We ran r2SCAN molecular dynamics on the recoil ejection of MoCl from the surface of clean Mo(100) + 1.3 Cl/nm² (single trajectory, E_recoil = 8.232 eV, whole-group kick of MoCl (shared ligands counted) outward along the surface normal, 9 Mo-Mo + 1 Cl-Mo anchoring bonds, Mo depth 2.11 Å below the highest atom, 0.79 nm² cell at 0 K) and found that its force pulling the MoCl back (at 15.9 fs) is 3.97 eV/Å, its force pulling the MoCl back (at 33.59 fs) is 2.94 eV/Å, its force pulling the MoCl back (at 53.54 fs) is 2.27 eV/Å, its force pulling the MoCl back (at 76.5 fs) is 1.76 eV/Å, its force pulling the MoCl back (at 101.5 fs) is 1.47 eV/Å and its force pulling the MoCl back (at 131 fs) is 1.24 eV/Å.